r2SCAN linear response, Monte Carlo predicts that Sr3Os2Tc2O12 (C2) (transition: Curie) has a Curie point from linear-response theory of 818 K.

PBE linear response, Monte Carlo predicts that Mn3Ru3BAs2 (P-62m) (transition: Curie) has a Curie point from linear-response theory of 326 K.